First-principles data

At the a dielectric-dependent hybrid + spin-orbit coupling level, the calcium stannate/silver niobate heterojunction, coherently strained to (001)-oriented SrTiO₃ shows a hole barrier from the first layer into the second of -1.65 eV, a calculated first layer's gap of 5.19 eV and a calculated second layer's gap of 2.18 eV.